First-principles data

With PBEsol on HSE06 geometries, we obtain for Fe at the Ga position neighboring Ca at the Ga position (Fe_Ga–Ca_Ga) in wurtzite GaN in P63mc (charge +1, spin 5/2, about Cs symmetry, nucleus: Ga with 4 N at 1.94 to 1.97 Å, 3.17 Å from the atom with the most spin, mean of 2 alike) (remark: the ground state is unsure; not a gapped ground state in this method) a ⁶⁹Ga quadrupole coupling constant of 8.25 MHz and a net spin within the atom's Voronoi cell of 0.011 electrons.
With PBEsol on HSE06 geometries, we obtain for Sr at the Ga position (Sr_Ga) in monoclinic Ga2O3 (charge +2, spin 3/2, on the Ga site with 6 O at a mean 2.00 Å, about Cs symmetry, nucleus: Ga with 4 O at 1.81 to 1.88 Å, 1.88 Å from the atom with the most spin, mean of 2 alike) (remark: a lower, rearranged state exists; a state with opposed spins is lower; the ground state is unsure) a ⁶⁹Ga quadrupole coupling constant of 19.4 MHz and a net spin within the atom's Voronoi cell of -0.001 electrons.